Ra2SH2 (I4/mmm) was studied in DFT (LDA), where its median energy of the optical transitions equals 5.481 eV.
Within DFT-PBEsol, ZrCdAl2 (P4/mmm) is found to have a density of states within about 0.2 eV of the Fermi level of 0.266 states/eV per atom, a mean Fermi velocity of 7.713 10⁵ m/s, a shear modulus (Hill average) of 69.36 GPa, a Young's modulus (Hill average) of 170.5 GPa, an elastic constant C11 of 190.2 GPa and an elastic constant C12 of 71.52 GPa.
As$_6$LaY$_5$ (C2/m) was studied in hybrid DFT (HSE06) (remark: doubtful: it includes the strain energy of another functional's geometry), where its formation energy equals -1.81 eV/atom.
Within DFT-PBEsol, tetragonal WO3 (P4/ncc) (-1.5% uniaxial strain along [001]) (remark: doubtful: the cell's symmetry or starting geometry may have kept it from a lower structure) is found to have a hole mass (harmonic mean over directions) of 1.645 m_e, a median energy of the optical transitions of 4.124 eV and an energy relative to the unstrained cell of 2.222 meV/atom.